Calculated properties

According to r²SCAN, hexagonal GeRu3 in P6_3/mmc, No. 194 has a magnetic moment of 0.5 μB per atom. At the r²SCAN level, the (010) surface of CuBeGaSe3 in Cm shows a surface energy of 0.4 J/m². According to r2SCAN+rVV10, the (103) surface of CsRbSc2O4 in P4mm has a surface energy of 0.8 J/m². At the BEEF-vdW, on RPBE's structures level, the tetragonal Al2Ga6HfTi2Zn (113) surface in P4/mmm, No. 123 (slab: large) shows an adsorption energy of H by BEEF-vdW of -0.13 eV, an adsorption energy of N by BEEF-vdW of -0.64 eV and an adsorption energy of H less that of N by BEEF-vdW of 0.51 eV. At the r²SCAN level, rhombohedral Mn4Rh3Te4 in R3m, No. 160 (remark: another defect is cheaper) shows an energy of the cheapest swap of two unlike atoms of 1.30 eV. At the r²SCAN level, orthorhombic Ba2CuO5P in Pbcm, No. 57 shows a magnetic moment of 0.0 μB per atom. At the r²SCAN level, tetragonal AlNbSb in P4/nmm, No. 129 shows a bulk modulus of 120 GPa. At the HSE06, as a correction to r2SCAN+rVV10 level, the monoclinic CdCu2GeS2Se2 (100) surface in C2, No. 5 shows an ionisation energy by HSE06 of 5.35 eV and an electron affinity by HSE06 of 4.11 eV.